Q: What does r2SCAN give for La₄CoNi (P2₁/m, No. 11)?
A: The interband contribution to ε_2 at 3 eV is 12 and the interband contribution to ε_2 at 5 eV is 5.1.